Computed values

Crystal, Symmetry, Case, Theory, Remark, Result
tetragonal moly disilicide, "I4/mmm, no. 139", "C11b-type, uniaxial deformation normal to the (001) plane, zero transverse strain", r2SCAN, past the first instability in r2SCAN, volume change (at 12% tensile strain) 12.0 %; volume change (at 15% tensile strain) 15.0 %; volume change (at 18% tensile strain) 18.0 %; volume change (at 21% tensile strain) 21.0 %
cubic molybdenum, "Im-3m, no. 229", "under uniaxial tension along [210], all other stress components relaxed", r2SCAN, -, volume change (at 1% tensile strain) 0.4 %; volume change (at 2.5% tensile strain) 1.1 %; volume change (at 5% tensile strain) 2.2 %; volume change (at 7.5% tensile strain) 3.4 %; volume change (at 10% tensile strain) 4.4 %; volume change (at 12.5% tensile strain) 5.2 %